DFT results

WC run on PbCoRuO6 in P312 finished: mean density of states in a window of roughly ±0.4 eV centred on EF = 0.592 states/eV per atom, spin polarization near EF = 11.68 %, max. atomic spin moment ms = 0.619 μB
DFT-HSE06 run on GaZnAu4Sc2 in R-3m, (10-10)-oriented surface, 5.3 Å thin film finished: work function Φ = 4.39 eV